Computed values

Formula; Symmetry; Case; Method; Remark; Result
Ir2CoPt; R3m; (11-20) surface, 8.1 Å film; DFT (PBEsol); -; work function φ 5.01 eV
intermetallic MnPd2Ga; I4/mmm, #139; (100) face, film 7.9 angstroms in thickness; r2SCAN meta-GGA; -; theoretical band gap 0.00 eV
GaAl2In3P3Sb3; Pmm2; -; r2SCAN meta-GGA; -; "density 4.729 g/cm3; ⟨dNN⟩ 2.525 Å; a-axis lattice constant 4.228 Å; cell length b 12.85 Å; length of lattice vector c 5.987 Å; mean separation ⟨d⟩ between aluminum and its 4 closest neighbors 2.496 Å"
intermetallic Au9Sn; C2/m, #12; (010) face, film 8.3 angstroms in thickness; HSE06 hybrid DFT; -; average DOS within approximately ±0.2 eV of the Fermi level 0.267 states/eV per atom
intermetallic Pd2In3; P-3m1, #164; -; DFT (PBEsol); -; average DOS within approximately ±0.4 eV of the Fermi level 0.282 states/eV per atom
ordered Ba2.5Sr0.5Mg2; P4/mmm, #123; point defect Y_Ba (4-fold site), substituted fraction x = 1/20; HSE06 hybrid DFT; -; ΔE_sub 0.62 eV
intermetallic Ta2Nb5; I4/mmm, #139; point defect V_Nb^0 (site 3 of 3), 35-atom supercell, Nb-rich conditions; HSE06 hybrid DFT; doubtful: it includes the strain energy of another functional's geometry; E_form 3.04 eV
I4N4ThZr3; I4mm, #107; -; rev-vdW-DF2; -; E_f -1.71 eV/atom
Bi8Se5S; C2/m; -; r2SCAN+D3(BJ); -; average DOS within approximately ±0.4 eV of the Fermi level 0.143 states/eV per atom
K2NiF4-type Ba2O4Sn; -; point defect Se_O (next to 2 Sn), substituted fraction x = 1/20; HSE06 hybrid DFT; -; "length of lattice vector c 13.23 Å; average distance from the impurity site to the 2 nearest atoms 2.498 Å; ΔV_atom/V_atom 5.847 %"
intermetallic La2RhSn4; Amm2, #38; (110) face, film 4.8 angstroms in thickness; r2SCAN meta-GGA; -; average DOS within approximately ±0.2 eV of the Fermi level 0.546 states/eV per atom
strontium aluminum gallium sulfide (SrAlGaS4); I222, #23; -; r2SCAN meta-GGA; -; "polycrystalline shear modulus in the Voigt-Reuss-Hill approximation 25.31 GPa; Young's modulus (Voigt–Reuss–Hill average) 62.66 GPa; formation energy referenced to the I422 phases of SrAl2S4 and SrGa2S4 1.346 meV/atom; ν_VRH 0.238; polycrystalline longitudinal elastic wave velocity vl 4.847 km/s; speed of sound (shear waves, polycrystal) 2.843 km/s"
intermetallic MoPt7; I4/mmm, #139; point defect Pt_Mo^0, 40-atom supercell, Pt-rich conditions; DFT (PBEsol); -; E_form -0.73 eV
Ba2SrCaSe4; P2/m; -; r2SCAN meta-GGA; -; volume 32.5 Å³ per atom
molybdenum carbide (Mo2C); P-31m, #162; point defect Au_Mo, 5.56% Au doping; BEEF-vdW; -; average DOS within approximately ±0.4 eV of the Fermi level 0.616 states/eV per atom
IrPd3; I4/mmm; neutral Pd-on-Ir antisite, 32-atom cell; r2SCAN meta-GGA; -; "mean outward relaxation of the nearest neighbours around the defect 0.024 Å; largest displacement of a host atom 0.026 Å"
holmium thallium sulfide (HoTlS2); R-3m, #166; -; WC; not the ground state; "average DOS within approximately ±0.2 eV of the Fermi level 4.014 states/eV per atom; average band velocity magnitude at EF 0.281 10⁵ m/s; spin polarisation near the Fermi level -98.64 %; largest on-site spin moment 3.741 μ_B"
ordered Ge0.2Si0.8C; C2, #5; point defect V_C^0 (site 3 of 3), 40 atoms per supercell, pure elements as reference; DFT (PBEsol); -; E_form 2.95 eV
ITeV; P2_1/m, #11; nanosheet, number of layers: 1; r2SCAN+D3(BJ); -; magnetic moment per atom 0.67 μB/atom
intermetallic V5Mo3; P4/mmm, #123; (110) face, film 4.3 angstroms in thickness; r2SCAN+rVV10; -; average DOS within approximately ±0.2 eV of the Fermi level 1.486 states/eV per atom
intermetallic V16CdIr15; I4/mmm, #139; -; r2SCAN meta-GGA; -; "a-axis lattice constant 7.761 Å; length of lattice vector c 14.65 Å"
rubidium potassium aluminum fluoride (RbKAlF5); Pmmm, #47; point defect H_F (2-fold site), substituted fraction x = 1/20; HSE06 hybrid DFT; -; "theoretical maximum bandgap in the neighbourhood of the Fermi energy 6.761 eV; theoretical highest occupied to lowest unoccupied eigenvalue gap 6.761 eV"
Nb2VNi; Ama2; -; SevenNet-0 (machine-learned potential); -; volume 15.4 Å³ per atom
intermetallic ScPt2Ga7; Fmmm, #69; -; rev-vdW-DF2; -; average DOS within approximately ±0.4 eV of the Fermi level 0.278 states/eV per atom
YbSn3; -; (111) film, about 11 Å thick, with Ge for the outermost Sn; DFT (PBEsol); 4f levels left out; theoretical band gap 0.00 eV
Sn3Ge2; Cm; neutral Sn vacancy (site 2 of 6), 30-atom cell, Ge-rich; DFT-LDA; doubtful: it includes the strain energy of another functional's geometry; E_form 2.12 eV
CuFrLi2Na2P2; C2/m, #12; -; sX-LDA; -; theoretical band gap 1.11 eV
zirconium tantalum carbide (ZrTaC); C2/m, #12; (110) face, film 12.1 angstroms in thickness; HSE06 hybrid DFT; -; theoretical band gap 0.00 eV
Ba5InGa2; Fmmm; Sn substituting for Ga, 1 in 8; DFT (PBEsol); -; average DOS within approximately ±0.4 eV of the Fermi level 1.156 states/eV per atom
HSSc; P-6m2, #187; point defect Zr_Sc, substituted fraction x = 1/8; DFT-LDA; -; "theoretical maximum bandgap in the neighbourhood of the Fermi energy 0.825 eV; theoretical highest occupied to lowest unoccupied eigenvalue gap 0.000 eV"
Ti2Se3; R-3c; (10-11) surface, 7.8 Å film; HSE06 hybrid DFT; -; theoretical direct band gap 0.635 eV
ordered Cd0.2Hg0.4Zn0.4Se; Imm2, #44; (100) face, film 8.3 angstroms in thickness; DFT-LDA; -; ionization energy 5.47 eV